Simulation summary

formula; symmetry; functional; result
monoclinic La₃C₃Cl₂; P2₁/c, #14; DFT (r2SCAN); mean atomic volume 21.3 Å3/atom
trigonal RbLiPaBr₆; P3̄1c, #163; r2SCAN+rVV10 shifted to the HSE06 gap; "real part of the refractive index at 589 nm with the electric field perpendicular to c 1.72; RI at 589 nm (along c) 1.71"
monoclinic Li₃Ce₂US₆; C2/m, #12; DFT (r2SCAN); "me*[010] 0.65 m_e; me* at 9° from a 0.66 m_e; electron effective mass along a direction 9° from the reciprocal axis c* 0.70 m_e"
triclinic C₉H₁₉Br₂N₃O₅Pt; P1̄, #2; r2SCAN+rVV10; "N 2p orbital occupancy per atom 3.8; centroid of the occupied N 2p PDOS (E_VBM = 0) -5.70 eV; H 1s orbital occupancy per atom 0.6; centroid of the occupied H 1s PDOS (E_VBM = 0) -5.25 eV; Pt 5d orbital occupancy per atom 8.0; centroid of the occupied Pt 5d PDOS (E_VBM = 0) -3.19 eV"
orthorhombic FeCo₄Pt₅; Pmmm, #47; DFT (r2SCAN); "dNN(Co–Co) 2.63 Å; shortest Co–Pt distance 2.65 Å; shortest Fe–Pt distance 2.67 Å"
triclinic Na₆(PF₆)F₆; P1̄, #2; DFT (r2SCAN); magnetization M 0.00 μ_B/atom
triclinic C₇H₉N₂O₄P; P1̄, #2; r2SCAN+rVV10; effective mass of electrons 5.50 m_e
monoclinic BaRh₄S₈; C2/m, #12; DFT (r2SCAN); "shear modulus 55.8 GPa; Young's modulus E 143 GPa; Poisson's ratio 0.28; D_calc 5.63 g/cm^3; bulk modulus (K) 107 GPa; universal anisotropy index (5G_V/GR + KV/KR − 6) 0.33"
orthorhombic Tl₂TeBr; Cmcm, #63; r2SCAN+rVV10; formation energy from the elements -0.56 eV atom⁻¹
Tl2ZnCl4; P21/m; r2SCAN+rVV10; formation energy from the elements -1.33 eV atom⁻¹
rhombohedral Li₃Tb₃ZrS₈; R3̄m, #166; r2SCAN shifted to the HSE06 gap; "zero-frequency electronic refractive index 2.41; high-frequency relative permittivity 5.79; real part of the complex refractive index at 589 nm 2.57; birefringence in the long-wavelength limit 0.152; 589 nm birefringence 0.196; direct-transition absorption onset at α = 1 × 10⁴ cm⁻¹ 2.84 eV"
ZnAl2GeN4; I-42m; hybrid DFT (HSE06); "theoretical Eg (direct) 4.23 eV; theoretical band gap in the presence of spin-orbit coupling 4.23 eV"
CoNiCuGe; F-43m; DFT (r2SCAN); mean atomic volume 11.4 Å3/atom
orthorhombic C₅H₂S₄; P2₁2₁2₁, #19; r2SCAN+rVV10; theoretical Eg 1.84 eV
CuIn5Te8; P-42m; r2SCAN+rVV10; formation energy from the elements -0.40 eV atom⁻¹
ZrTa2Mn9; R-3m; DFT (r2SCAN); bulk elastic modulus 89 GPa
orthorhombic manganese dioxide (MnO₂); Pbcn, #60; r2SCAN+U; "electron DOS effective mass 1.9 m_e; effective conduction band density of states (300 K) 6.4e+19 cm⁻³; splitting between the lowest CB and the next like-spin CB 0.18 eV; hole effective mass mh* 2.0 m_e; m*_DOS,h 2.1 m_e; 300 K effective density of valence-band states NV 7.4e+19 cm⁻³"
orthorhombic Cr₂CoB₂; Immm, #71; DFT (r2SCAN); "Co quadrupolar coupling constant CQ (absolute value) 15.4 MHz; maximum cobalt nuclear quadrupole resonance (NQR) frequency 3.08 MHz; electric field gradient Vzz at B -0.21 ×10²¹ V/m²; asymmetry parameter of the electric field gradient at B 0.95; B quadrupolar coupling constant CQ (absolute value) 0.207 MHz; maximum boron nuclear quadrupole resonance (NQR) frequency 0.118 MHz"
monoclinic Y₆InGe₂Te₃; C2/m, #12; r2SCAN+rVV10; formation energy from the elements -1.27 eV atom⁻¹
cubic Lu₂Fe₂O₇; Fd3̄m, #227; r2SCAN+U; "Lu 5d partial density of states at the Fermi level per eV per Lu atom 0.015; Lu 4f partial density of states at the Fermi level per eV per Lu atom 0.010; Fe 3d partial density of states at the Fermi level per eV per Fe atom 0.20; O 2p partial density of states at the Fermi level per eV per O atom 0.21"
Cs2NpO2(SO4)2; P21/c; DFT (r2SCAN); theoretical Eg 1.29 eV
tetragonal Pt₉ZnSb₂; P4/mmm, #123; DFT (r2SCAN); "Sb quadrupolar coupling constant CQ (absolute value) 28.2 MHz; maximum antimony nuclear quadrupole resonance (NQR) frequency 8.46 MHz"
triclinic C₁₁H₁₂ClF₃N₂O₂RuS; P1̄, #2; r2SCAN+rVV10; "S quadrupolar coupling constant CQ (absolute value) 4.08 MHz; maximum sulfur nuclear quadrupole resonance (NQR) frequency 2.20 MHz; electric field gradient Vzz at Cl 17.8 ×10²¹ V/m²; asymmetry parameter of the electric field gradient at Cl 0.07; Cl quadrupolar coupling constant CQ (absolute value) 35.2 MHz; maximum chlorine nuclear quadrupole resonance (NQR) frequency 17.6 MHz"
tetragonal Np₂Se₅; P4₂/nmc, #137; DFT (r2SCAN); magnetization M 1.00 μ_B/atom